Zn<sub>2</sub>As<sub>2</sub>O<sub>7</sub> [C2/m] by PBE => ρ 4.740 g/cm³, mean nearest-neighbor separation 1.775 Å, cell length a 6.776 Å, b-axis length 8.612 Å, c-axis lattice parameter 4.875 Å, cell angle beta (conventional cell) 104.8 °
ScCo2 [Fd-3m] by PBE => ρ 6.588 g/cm³, mean nearest-neighbor separation 2.579 Å, cell length a 6.899 Å, average of the 6 shortest interatomic distances from the Co site 2.439 Å [experimental value: a = 6.928 Å (MgCu2 type)]
niobium zirconium titanium oxide NbZrTi<sub>2</sub>O<sub>8</sub> [I-4m2] by PBEsol => ρ 4.750 g/cm³, mean nearest-neighbor separation 1.851 Å, cell length a 6.712 Å, c-axis lattice parameter 6.330 Å, average of the 8 shortest interatomic distances from the Nb site 2.164 Å
Sr<sub>2</sub>ZrCP<sub>4</sub> [C2/m] by PBE => ρ 3.762 g/cm³, mean nearest-neighbor separation 2.490 Å, cell length a 12.49 Å, b-axis length 3.774 Å, c-axis lattice parameter 7.549 Å, cell angle beta (conventional cell) 93.41 °
Ir<sub>5</sub>NiGe<sub>3</sub>Si<sub>3</sub> [Imm2] by PBEsol => ρ 12.67 g/cm³, mean nearest-neighbor separation 2.376 Å, cell length a 3.870 Å, b-axis length 15.02 Å, c-axis lattice parameter 5.961 Å, average distance from the Ir site to its first coordination shell 2.826 Å
SiP<sub>2</sub>O<sub>7</sub> [P2<sub>1</sub>/c] by PBEsol => ρ 3.539 g/cm³, mean nearest-neighbor separation 1.548 Å, cell length a 4.318 Å, b-axis length 7.168 Å, c-axis lattice parameter 6.307 Å, cell angle beta (conventional cell) 103.8 ° [experimental value: density 3.046 g/cm³ (AIII, monoclinic, single crystal, X-ray density, X-ray diffraction)]
2H-Si by PBEsol => ρ 2.330 g/cm³, mean nearest-neighbor separation 2.347 Å, cell length a 3.825 Å, c-axis lattice parameter 6.321 Å, average of the 4 shortest interatomic distances from the Si site 2.351 Å [experimental value: a = 3.8, c = 6.28 Å (δ, hP4, metastable, decompressed from β-Si); Si (Fd-3m): density 2.33 g/cm³ (bulk)]
Y-Au compound YAu<sub>2</sub> [I4/mmm] by PBEsol => ρ 13.26 g/cm³, mean nearest-neighbor separation 2.974 Å, cell length a 3.678 Å, c-axis lattice parameter 8.937 Å, average of the 10 shortest interatomic distances from the Y site 2.993 Å [experimental value: a = 3.691, c = 8.959 Å (MoSi2 type)]
Ta2WSi6 [C222] by PBE => ρ 9.179 g/cm³, mean nearest-neighbor separation 2.565 Å, cell length a 4.742 Å, b-axis length 8.300 Å, c-axis lattice parameter 6.566 Å, average of the 10 shortest interatomic distances from the W site 2.685 Å
lanthanum manganese vanadium oxide La<sub>2</sub>MnVO<sub>6</sub> [R-3] by PBE => ρ 6.415 g/cm³, mean nearest-neighbor separation 2.069 Å, cell length a 5.671 Å, c-axis lattice parameter 13.37 Å, average of the 6 shortest interatomic distances from the V site 1.975 Å
ordered In<sub>1.5</sub>Al<sub>0.5</sub>O<sub>3</sub> [Cm] by PBE => ρ 5.814 g/cm³, mean nearest-neighbor separation 1.973 Å, cell length a 13.24 Å, b-axis length 3.313 Å, c-axis lattice parameter 6.161 Å, cell angle beta (conventional cell) 99.05 °
CLYC (Cs<sub>2</sub>LiYCl<sub>6</sub>), -2.4% strain applied along the [001] axis by PBE => ρ 3.205 g/cm³, mean nearest-neighbor separation 2.830 Å, d<sub>min</sub>(Cl–first shell) 2.541 Å, longest center-to-vertex distance in the Cl coordination polyhedron 2.713 Å, mean transverse strain ε<sub>trans</sub> 1.000 % [experimental value: unstrained Cs2LiYCl6 (Fm-3m): density 3.31 g/cm³]
Tl2Au2SnS4 [Ibam] by PBEsol => ρ 7.861 g/cm³, mean nearest-neighbor separation 2.530 Å, cell length a 6.115 Å, b-axis length 11.38 Å, c-axis lattice parameter 12.75 Å, average of the 6 shortest interatomic distances from the Au site 2.989 Å
Ru<sub>2</sub>NS [Pmm2] by LDA => ρ 8.761 g/cm³, mean nearest-neighbor separation 2.186 Å, cell length a 2.733 Å, b-axis length 2.891 Å, c-axis lattice parameter 5.954 Å, average of the 6 shortest interatomic distances from the N site 2.114 Å
ruthenium molybdenum silicide Ru<sub>6</sub>MoSi<sub>6</sub> [P6/mmm] by PBE => ρ 7.787 g/cm³, mean nearest-neighbor separation 2.427 Å, cell length a 5.355 Å, c-axis lattice parameter 7.477 Å, average of the 10 shortest interatomic distances from the Ru site 2.594 Å
Ta3Si3C5 [Cm] by PBEsol => ρ 9.891 g/cm³, mean nearest-neighbor separation 1.930 Å, cell length a 4.535 Å, b-axis length 10.02 Å, c-axis lattice parameter 5.506 Å, cell angle beta (conventional cell) 112.8 °
ordered Hg<sub>0.5</sub>Zn<sub>0.5</sub>Te [P3m1] by PBEsol => ρ 6.938 g/cm³, mean nearest-neighbor separation 2.685 Å, cell length a 4.434 Å, c-axis lattice parameter 7.326 Å, average of the 4 shortest interatomic distances from the Hg site 2.789 Å
Ni-Cu compound NiCu [P-3m1] by PBEsol => ρ 9.363 g/cm³, mean nearest-neighbor separation 2.458 Å, cell length a 2.474 Å, c-axis lattice parameter 8.180 Å, average of the 12 shortest interatomic distances from the Cu site 2.496 Å
In<sub>3</sub>GaSbAs<sub>3</sub> [Pm] by PBE => ρ 5.311 g/cm³, mean nearest-neighbor separation 2.626 Å, cell length a 7.176 Å, b-axis length 4.366 Å, c-axis lattice parameter 7.591 Å, cell angle beta (conventional cell) 90.01 °
TaW<sub>5</sub>CN<sub>5</sub> [P3m1] by r2SCAN => ρ 15.26 g/cm³, mean nearest-neighbor separation 2.109 Å, cell length a 3.208 Å, c-axis lattice parameter 14.43 Å, average of the 6 shortest interatomic distances from the W site 2.225 Å
HfSnTe4 (hafnium tin telluride) [Imma, #74] by PBEsol => ρ 7.176 g/cm³, mean nearest-neighbor separation 2.880 Å, cell length a 7.777 Å, b-axis length 8.110 Å, c-axis lattice parameter 11.85 Å, average of the 3 shortest interatomic distances from the Te site 2.925 Å
iron nickel bromide FeNiBr<sub>4</sub> [C2/m] by rev-vdW-DF2 => ρ 5.026 g/cm³, mean nearest-neighbor separation 2.556 Å, cell length a 12.42 Å, b-axis length 3.665 Å, c-axis lattice parameter 6.393 Å, cell angle beta (conventional cell) 99.80 °
Ti-Ta-Nb-Co compound TiTaNbCo<sub>9</sub> [Amm2], -2% strain applied along the [100] axis by PBE (remark: doubtful: the cells may be in different spin or electronic states, so their differences needn't come from the stated change) => ρ 10.07 g/cm³, mean transverse strain ε<sub>trans</sub> 0.344 %
zinc-blende CrSb by PBE => ρ 5.012 g/cm³, mean nearest-neighbor separation 2.654 Å, cell length a 6.129 Å, shortest interatomic distance involving Cr 2.654 Å [experimental value: CrSb (hexagonal, P63/mmc): density 7.08 g/cm³]